Simulation summary

- monoclinic HfO2(010) slab contacted on both sides by TiN(001), with a surplus of 7.5 O atoms nm⁻², O vacancy (2.1 Å into the monoclinic HfO2(010) from the electrode's outer plane; nearest its centre are O at 1.6 Å, O at 2.0 Å and Hf at 2.1 Å) in a stack: PBEsol on r2SCAN geometries (remark: atoms' shifts narrowly missed their lab check; one small model of the interface; includes a wider rearrangement of the stack) defect-induced initial-state Ti 2p core-level shift for one atom 3.3 Å from the defect center 0.06 eV, defect-induced initial-state Hf 4f core-level shift for one atom 3.4 Å from the defect center 0.48 eV, defect-induced initial-state O 1s core-level shift for one atom 3.4 Å from the defect center 0.01 eV, defect-induced initial-state N 1s core-level shift for one atom 3.4 Å from the defect center 0.02 eV, defect-induced initial-state O 1s core-level shift for one atom 3.5 Å from the defect center 0.03 eV